Calculated properties

When CdSeO4·H2O (P21/c) is calculated with r2SCAN meta-GGA, the mean on-site interatomic force constant (IFC) for Cd is 131 N/m, the mean on-site interatomic force constant (IFC) for H is 247 N/m, the mean on-site interatomic force constant (IFC) for Se is 935 N/m and the mean on-site interatomic force constant (IFC) for O is 317 N/m. When Ge3 Ta5 (I4/mcm) is calculated with r2SCAN meta-GGA, the sum of the elastic compliance constants s11 and s12 at 0 K is 2.19 1/TPa, the 0 K compliance matrix element S13 is -0.75 1/TPa and the 0 K compliance matrix element S33 is 3.49 1/TPa. When Ca2CuZn2P3 (P63/mmc) is calculated with r2SCAN+SOC (remark: The undoped crystal's own electrons and holes change the coefficient by 10 μV/K or more up to 10¹⁹ per cm³ at 600 K and up to 10¹⁹ at 900 K, and the second set's often at heavier doping and lower temperature too. Those values hang on the gap, and on giving electrons and holes the same relaxation time. r2SCAN usually makes a gap too narrow. HSE06 gives these bands a gap of 0.88 eV), the carrier concentration n = p in the undoped material at 300 K is 7.1e+15 per cm³, the carrier concentration n = p in the undoped material at 600 K is 1.4e+18 per cm³ and the carrier concentration n = p in the undoped material at 900 K is 1.1e+19 per cm³. We ran r2SCAN+rVV10 on Cs3 Pa1 S6 Sr2 (C2/m) (temperature: 300 K) and found that its frequency at 50% cumulative lattice thermal conductivity is 35 cm^-1 and its frequency at 90% cumulative lattice thermal conductivity is 115 cm^-1. When electrons in sodium trithiophosphate (Cmc21) is calculated with HSE06+SOC, the Seebeck coefficient (1e+18 cm⁻³ doping, 900 K) is -604 μV K⁻¹, the Seebeck coefficient (1e+19 cm⁻³ doping, 900 K) is -408 μV K⁻¹, the Seebeck coefficient (1e+20 cm⁻³ doping, 900 K) is -225 μV K⁻¹ and the Seebeck coefficient (1e+21 cm⁻³ doping, 900 K) is -103 μV K⁻¹. When CoGa2Se4 (I-4) is calculated with r2SCAN and PBEsol+U, the maximum thickness-shear electromechanical coupling coefficient k² is 0.3 %, the maximum effective transverse piezoelectric coefficient e31,f is 0.11 C m⁻² and the energy-harvesting figure of merit FOM_max is 0.13 GPa. Experimentally, As4 Mg1 (P41212) has a formation enthalpy of -126 kJ/mol (298 K). We ran r2SCAN meta-GGA on As4 Mg1 (P41212) and found that its formation energy per atom is -0.3 eV/atom. We ran r2SCAN meta-GGA on F9 Ga2 In1 (P321) and found that its phonon free energy Fph(50 K) is 55 meV/atom, its phonon free energy Fph(100 K) is 53 meV/atom, its phonon free energy Fph(200 K) is 42 meV/atom, its phonon free energy Fph(298 K) is 23 meV/atom, its phonon free energy Fph(600 K) is -75 meV/atom and its phonon free energy Fph(1000 K) is -262 meV/atom. When Cl1 H2 Ho1 O2 (P21/m) is calculated with r2SCAN+rVV10, the formation energy per atom is -2.4 eV/atom. When LiTaO3 (R3c) is measured, the linear thermal expansion coefficient is 16.1 10⁻⁶/K (single crystal, in the basal plane, 298 K) and the linear thermal expansion coefficient is 4.1 10⁻⁶/K (single crystal, along c). When ferroelectric LiTaO3 (R3c) is calculated with r2SCAN meta-GGA, the linear thermal expansion coefficient αa at 300 K is 15.8 ×10⁻⁶ K⁻¹, the axial thermal expansivity (1/b)(db/dT) at 300 K is 15.8 ×10⁻⁶ K⁻¹ and the αc(300 K) is 2.5 ×10⁻⁶ K⁻¹. We ran r2SCAN+SOC on holes in Cl3 H3 N1 Sc1 (P-1) and found that its Seebeck coefficient (1e+18 cm⁻³ doping, 600 K) is 730 μV K⁻¹, its Seebeck coefficient (1e+19 cm⁻³ doping, 600 K) is 532 μV K⁻¹, its Seebeck coefficient (1e+20 cm⁻³ doping, 600 K) is 335 μV K⁻¹ and its Seebeck coefficient (1e+21 cm⁻³ doping, 600 K) is 154 μV K⁻¹. We ran PBEsol+SOC on Ag1 Mg2 Pt1 (Fm-3m) and found that its relative increase in electrical resistivity with temperature at 300 K is 0.35 % per K, its 77 K resistivity is 1.1 uOhm cm, its electrical resistivity ρ at 300 K of a 8 nm wire oriented along the most favourable of the three axes is 18 uOhm cm, its current-weighted electron mean free path at 300 K is 20 nm, its τ_Drude (300 K) is 17 fs and its electronic thermal conductivity from the Wiedemann–Franz law at 300 K is 130 W/(m K). We ran r2SCAN meta-GGA on Bi2ZnF8 (C2/m) and found that its electron polaron coupling constant α is 6.42, its dimensionless Fröhlich hole–phonon coupling constant is 6.26 and its mean longitudinal optical phonon energy is 49 meV. When YCuSnSe3 (P21/m) is calculated with r2SCAN meta-GGA, the specific heat at constant volume at 298 K is 0.285 J/g·K. We ran r2SCAN+SOC on AgAuF4 (I4/mcm) (remark: The undoped crystal's own electrons and holes change the coefficient by 10 μV/K or more up to 10¹⁹ per cm³ at 900 K, and the second set's often at heavier doping and lower temperature too. Those values hang on the gap, and on giving electrons and holes the same relaxation time. r2SCAN usually makes a gap too narrow. HSE06 gives these bands a gap of 2.66 eV; The holes are so heavy that they may hop rather than move in bands, which the calculation assumes) and found that its σ/τ at zero doping and T = 600 K is 6.7e-05 ×10¹⁸ per Ω m s and its σ/τ at zero doping and T = 900 K is 0.0061 ×10¹⁸ per Ω m s. When olivine-type CaMgGeO4 (temperature: 600 K) is calculated with r2SCAN meta-GGA, the ω at 50% κph accumulation (100 nm grains) is 83 cm^-1 and the ω at 90% κph accumulation (100 nm grains) is 223 cm^-1.